Calculations on gaseous ZnCl(O2CH) (name: chloro(formato)zinc) with G0W0@ωB97X-D3(BJ)//ωB97X-D3(BJ) (remark: not checked against measurements) yield a binding energy of occupied level 2 (counted from the highest, with levels of like energy grouped) of 11.7 eV, a binding energy of occupied level 3 (counted from the highest, with levels of like energy grouped) of 12.2 eV, a binding energy of occupied level 4 (counted from the highest, with levels of like energy grouped) of 12.3 eV, a binding energy of occupied level 5 (counted from the highest, with levels of like energy grouped) of 12.6 eV, a binding energy of occupied level 6 (counted from the highest, with levels of like energy grouped) of 13.8 eV and a binding energy of occupied level 7 (counted from the highest, with levels of like energy grouped) of 16.0 eV.
Calculations on gaseous Ga(SiH3)3 (name: tris(silyl)gallium) with G0W0@ωB97X-D3(BJ)//ωB97X-D3(BJ) (remark: not checked against measurements) yield a binding energy of occupied level 2 (counted from the highest, with levels of like energy grouped) of 12.5 eV, a binding energy of occupied level 3 (counted from the highest, with levels of like energy grouped) of 13.7 eV, a binding energy of occupied level 4 (counted from the highest, with levels of like energy grouped) of 17.6 eV, a binding energy of occupied level 5 (counted from the highest, with levels of like energy grouped) of 18.2 eV and a binding energy of occupied level 6 (counted from the highest, with levels of like energy grouped) of 26.0 eV.
With G0W0@ωB97X-D3(BJ)//ωB97X-D3(BJ), we obtain for gaseous MgCp(OSiMe3) (name: (cyclopentadienyl)(trimethylsiloxo)magnesium) (remark: not checked against measurements) a binding energy of occupied level 2 (counted from the highest, with levels of like energy grouped) of 9.7 eV, a binding energy of occupied level 3 (counted from the highest, with levels of like energy grouped) of 11.4 eV, a binding energy of occupied level 4 (counted from the highest, with levels of like energy grouped) of 12.4 eV, a binding energy of occupied level 5 (counted from the highest, with levels of like energy grouped) of 13.1 eV, a binding energy of occupied level 6 (counted from the highest, with levels of like energy grouped) of 13.4 eV and a binding energy of occupied level 7 (counted from the highest, with levels of like energy grouped) of 13.4 eV.
Calculations on gaseous GaH(NMe2)2 (name: bis(dimethylamido)hydridogallium) with G0W0@ωB97X-D3(BJ)//ωB97X-D3(BJ) (remark: not checked against measurements) yield a binding energy of occupied level 2 (counted from the highest, with levels of like energy grouped) of 8.8 eV, a binding energy of occupied level 3 (counted from the highest, with levels of like energy grouped) of 11.2 eV, a binding energy of occupied level 4 (counted from the highest, with levels of like energy grouped) of 11.3 eV, a binding energy of occupied level 5 (counted from the highest, with levels of like energy grouped) of 12.8 eV, a binding energy of occupied level 6 (counted from the highest, with levels of like energy grouped) of 13.1 eV and a binding energy of occupied level 7 (counted from the highest, with levels of like energy grouped) of 13.7 eV.
Calculations on gaseous InBr2I (name: dibromoiodoindium) with G0W0@ωB97X-D3(BJ)//ωB97X-D3(BJ) (remark: not checked against measurements) yield a binding energy of occupied level 2 (counted from the highest, with levels of like energy grouped) of 10.9 eV, a binding energy of occupied level 3 (counted from the highest, with levels of like energy grouped) of 11.5 eV, a binding energy of occupied level 4 (counted from the highest, with levels of like energy grouped) of 12.0 eV, a binding energy of occupied level 5 (counted from the highest, with levels of like energy grouped) of 12.2 eV, a binding energy of occupied level 6 (counted from the highest, with levels of like energy grouped) of 14.6 eV and a binding energy of occupied level 7 (counted from the highest, with levels of like energy grouped) of 21.4 eV.
Calculations on gaseous SrCp2 (name: bis(cyclopentadienyl)strontium) with G0W0@ωB97X-D3(BJ)//ωB97X-D3(BJ) (remark: not checked against measurements) yield a binding energy of occupied level 2 (counted from the highest, with levels of like energy grouped) of 8.5 eV, a binding energy of occupied level 3 (counted from the highest, with levels of like energy grouped) of 12.3 eV, a binding energy of occupied level 4 (counted from the highest, with levels of like energy grouped) of 12.7 eV, a binding energy of occupied level 5 (counted from the highest, with levels of like energy grouped) of 12.8 eV, a binding energy of occupied level 6 (counted from the highest, with levels of like energy grouped) of 13.3 eV and a binding energy of occupied level 7 (counted from the highest, with levels of like energy grouped) of 17.0 eV.
Calculations on gaseous Mg(iPr)Cl (name: chloro(isopropyl)magnesium) with G0W0@ωB97X-D3(BJ)//ωB97X-D3(BJ) (remark: not checked against measurements) yield a binding energy of occupied level 2 (counted from the highest, with levels of like energy grouped) of 11.3 eV, a binding energy of occupied level 3 (counted from the highest, with levels of like energy grouped) of 12.1 eV, a binding energy of occupied level 4 (counted from the highest, with levels of like energy grouped) of 12.1 eV, a binding energy of occupied level 5 (counted from the highest, with levels of like energy grouped) of 12.4 eV, a binding energy of occupied level 6 (counted from the highest, with levels of like energy grouped) of 13.7 eV and a binding energy of occupied level 7 (counted from the highest, with levels of like energy grouped) of 14.1 eV.
With G0W0@ωB97X-D3(BJ)//ωB97X-D3(BJ), we obtain for gaseous Mg(CF3)2 (name: bis(trifluoromethyl)magnesium) (remark: not checked against measurements) a binding energy of occupied level 2 (counted from the highest, with levels of like energy grouped) of 12.0 eV, a binding energy of occupied level 3 (counted from the highest, with levels of like energy grouped) of 14.8 eV, a binding energy of occupied level 4 (counted from the highest, with levels of like energy grouped) of 15.3 eV, a binding energy of occupied level 5 (counted from the highest, with levels of like energy grouped) of 16.4 eV, a binding energy of occupied level 6 (counted from the highest, with levels of like energy grouped) of 18.7 eV and a binding energy of occupied level 7 (counted from the highest, with levels of like energy grouped) of 19.4 eV.
Calculations on gaseous Al(iPr) (name: isopropylaluminium) with G0W0@ωB97X-D3(BJ)//ωB97X-D3(BJ) (remark: not checked against measurements) yield a binding energy of occupied level 2 (counted from the highest, with levels of like energy grouped) of 11.1 eV, a binding energy of occupied level 3 (counted from the highest, with levels of like energy grouped) of 12.1 eV, a binding energy of occupied level 4 (counted from the highest, with levels of like energy grouped) of 12.1 eV, a binding energy of occupied level 5 (counted from the highest, with levels of like energy grouped) of 13.7 eV, a binding energy of occupied level 6 (counted from the highest, with levels of like energy grouped) of 14.1 eV and a binding energy of occupied level 7 (counted from the highest, with levels of like energy grouped) of 15.1 eV.
Calculations on gaseous ZnCl(NH2) (name: amidochlorozinc) with G0W0@ωB97X-D3(BJ)//ωB97X-D3(BJ) (remark: not checked against measurements) yield a binding energy of occupied level 2 (counted from the highest, with levels of like energy grouped) of 11.6 eV, a binding energy of occupied level 3 (counted from the highest, with levels of like energy grouped) of 12.8 eV, a binding energy of occupied level 4 (counted from the highest, with levels of like energy grouped) of 13.5 eV, a binding energy of occupied level 5 (counted from the highest, with levels of like energy grouped) of 16.1 eV, a binding energy of occupied level 6 (counted from the highest, with levels of like energy grouped) of 18.1 eV and a binding energy of occupied level 7 (counted from the highest, with levels of like energy grouped) of 18.1 eV.